Simulation summary

When the gas-phase dissociation Hf(NMe2)(OH)2 → Hf(NMe2)(OH) + OH is calculated with CCSD(T)//ωB97X-D3(BJ) (remark: not checked against measurements), the bond dissociation energy at 0 K is 5.39 eV.